r²SCAN predicts that the Ba-Ni-Ir-In compound Ba2NiIrIn4 in Amm2 has an incompressibility of 49 GPa. r2SCAN+rVV10 gives copper titanium niobium telluride (Cu6TiNbTe8) in P-4m2 a magnitude of e²qQ/h at the Nb site of 1.35 MHz and a highest nuclear quadrupole resonance frequency of niobium of 0.225 MHz. r²SCAN gives the Ru-Zn-Sn compound Ru2Zn3Sn2 in Pnma a free-carrier plasma energy without interband screening of 3.69 eV, a minimum unscreened ħω_p over polarizations of 1.64 eV, a ħω of the lowest plasmon of 16.40 eV, a solar absorptance αs (opaque) of 53 %, a T_lum (film thickness 10 nm) of 28 % and an energy width ΔE of the hyperbolic window of 0.38 eV. r2SCAN+rVV10 gives barium copper arsenide (Ba2Cu2As3) in Cmcm an As 4p PDOS per atom integrated over occupied states of 4.3 and a centre of gravity of the occupied As 4p states with respect to the Fermi energy of -2.60 eV. r2SCAN+rVV10 gives tantalum tetratelluride in P4/mcc a density of electronic states at εF of 0.28 per eV per atom. r2SCAN+rVV10 gives barium tin iodide (Ba3SnI8) in C222 an EFG tensor eigenvalue Vzz for Sn of -0.73 ×10²¹ V/m² and an asymmetry parameter η of the Sn EFG tensor of 0.05. HSE predicts that aluminum chromium niobium oxide (AlCrNbO6) in P4_2nm has a size of the largest magnetic moment inside any chromium atomic sphere of 1.73 μ_B. r²SCAN predicts that Pd5CdP in P4/mmm has an EFG tensor eigenvalue Vzz for Cd of -0.05 ×10²¹ V/m², an asymmetry parameter η of the Cd EFG tensor of 0.00, an EFG tensor eigenvalue Vzz for P of 0.22 ×10²¹ V/m² and an asymmetry parameter η of the P EFG tensor of 0.00.